According to r²SCAN+rVV10, the reaction Ta-N + H2O → Ta-OH + H-N of one molecule with one Ta-N bond in Ta3N5 (amorphous) (at one 2.06 Å bond picked for a low transition state, with the attacked Ta bonded to 6 N, and the leaving N to 3 Ta at angles of 103° and 119° to the bond, in the product) (remark: a learned potential made the glass; other bonds change too; the attacked bond doesn't fully break) has a Bader charge on the attacked Ta atom of 2.65 e, a QTAIM charge of the leaving N atom of -1.49 e, a Bader charge q of the O from the incoming molecule of -1.30 e and a partial charge (Bader) on the transferred H of 0.44 e.
At the r²SCAN+rVV10 level, the reaction Ta-O + NH3 → Ta-NH2 + H-O of one molecule with one Ta-O bond in Ta2O5 (amorphous) (at one 2.13 Å bond picked as typical, with the attacked Ta bonded to 6 O, and the leaving O to 3 Ta at angles of 98° and 147° to the bond, with the molecule beside it, before it reacts) (remark: a learned potential made the glass) shows a Bader charge on the attacked Ta atom of 2.94 e, a QTAIM charge of the leaving O atom of -1.28 e, a Bader charge q of the N from the incoming molecule of -1.37 e and a partial charge (Bader) on the transferred H of 0.50 e.